r2SCAN meta-GGA predicts that 4H-SiC (P63mc) with Ti on 2.78% of the C sites (1.3×10²¹ cm⁻³) (periodic array of neutral dopants, site beside 4 Si (quasi-cubic), at the undoped r2SCAN lattice, site symmetry m) (remark: not checked against measurements) has a mean bond distance between the titanium atom and its first neighbours of 2.333 Å, a distance from Ti to its closest neighboring atom of 2.231 Å, a largest distance from Ti to a nearest neighbor of 2.669 Å, a distance of Ti from the ideal lattice position of 1.06 Å, a mean NN distance dNN of the replaced atom (undoped host) of 1.887 Å and a ⟨Δa/a⟩ expected on full cell relaxation of 0.615 %.